Computed values

compound, space group, case, method, remark, result
MgSbSe2I, C2/m, "(010) surface, 8.1 Å film", DFT (PBEsol), -, E_vac − E_VBM 5.66 eV
Zr2ScMg, #99, "(110) slab, 4.5 Å thick film", hybrid DFT (HSE06), -, WF 3.52 eV
InPd2Hf, #123, -, r2SCAN+D3(BJ)-ATM+SOC, -, electronic density of states near the Fermi level (within about 0.4 eV) 0.457 states/eV per atom
PtPd2Al, I4/mcm, "(101) surface, 11.1 Å film", PET-OMAD-S (machine-learned potential), -, surface energy σ 1.59 J m⁻²
Ca4ZnAl, P4/mmm, "(110) surface, 10.4 Å film", DFT (r2SCAN), -, surface energy σ 0.63 J m⁻²
Mo2VO6, P42/mnm, "(001) surface, 12.5 Å film", BEEF-vdW, doubtful: it includes the strain energy of another functional's geometry, surface energy σ 1.26 J m⁻²
Cr2W6V3, -, "(110) thin film, thickness t ≈ 8 Å (ordered-cell indices), Mn substitution at the outermost Cr sites", DFT (r2SCAN), -, net magnetic moment μ 0.30 Bohr magnetons per atom
BaAuBiSe3, P21/m, -, DFT (PBEsol), -, direction-averaged hole mass mh (harmonic mean) 1.185 mₑ; Hill-averaged shear modulus GH 20.16 GPa; VRH-averaged elastic modulus E 51.88 GPa; VRH Poisson's ratio 0.287; vL (polycrystal) 2.950 km/s; transverse elastic wave velocity in the polycrystal 1.613 km/s
ReZnF6, #148, "(11-20) slab, 5.2 Å thick film", vdW-DF-cx+U+SOC, doubtful: it includes the strain energy of another functional's geometry, surface energy σ 0.83 J m⁻²
MoPt5Cu4, P4/mmm, "(110) surface, 3.9 Å film", vdW-DF2, doubtful: it includes the strain energy of another functional's geometry, surface energy σ 1.29 J m⁻²
Zn4PtRhLa2, #38, "neutral lanthanum vacancy (V_La) (13-fold site), calculated in a cell of 32 atoms", hybrid DFT (HSE06), -, electronic density of states near the Fermi level (within about 0.4 eV) 0.397 states/eV per atom
In5N3P2, R3m, "(11-20) surface, 3.7 Å film", hybrid DFT (HSE06), -, calculated minimum direct band gap 2.265 eV
GaFe6, #12, -, PBEsol+DMFT, -, largest long-lived d-shell local moment in the paramagnetic state 2.202 μB; instantaneous d-shell moment (maximum over sites) 2.551 μB
Zr5C3N2, #12, "molybdenum-for-zirconium substitution (Mo_Zr) (site 3 of 3), 1/15 substitution", DFT (LDA), -, electronic density of states near the Fermi level (within about 0.4 eV) 0.262 states/eV per atom
PtFe8Ti3, #156, "neutral iron vacancy (V_Fe) (site 2 of 4), 36-atom supercell, referenced to the pure elements", SevenNet-0 (machine-learned potential), -, defect formation enthalpy ΔHf 0.76 eV
HfMgN2, #166, "(10-10) slab, 3.7 Å thick film", GAM, -, E_vac − E_CBM 3.24 eV
Ni2ZrSc, #225, "neutral scandium vacancy (V_Sc), calculated in a cell of 32 atoms", DFT (r2SCAN), -, mean outward relaxation of the nearest neighbours around the defect 0.192 Å; maximum displacement of a host atom from its unrelaxed position 0.199 Å
Zn2Al2Au2Sc3, #8, -, BLYP, doubtful: it includes the strain energy of another functional's geometry, Sc3Au2Zn4–Sc3Au2Al4 mixing energy (C2/m endmembers as reference) -13.77 meV per atom
MoWSnSe6, #8, -, DFT (LDA), -, electronic density of states near the Fermi level (within about 0.4 eV) 0.296 states/eV per atom
Ta3Mo, P21/m, "(010) surface, 4.6 Å film", DFT (PBEsol), -, surface energy σ 2.81 J m⁻²
SnVO4, #109, "(110) slab, 13.9 Å thick film", r2SCAN+D3(BJ)-ATM, -, electronic density of states near the Fermi level (within about 0.2 eV) 0.179 states/eV per atom; spin polarisation near the Fermi level 99.68 %; largest local spin magnetic moment μ_spin 1.068 μB
γ-TaNO, -, -, SevenNet-l3i5 (machine-learned potential), -, formation energy from the elements -1.92 eV per atom
CoIr3, #44, "(100) slab, 4.0 Å thick film", DFT (r2SCAN), -, net magnetic moment μ 0.96 Bohr magnetons per atom
Al2In3N4As, #160, -, DFT (PBEsol), -, ΘD (elastic) 369.1 K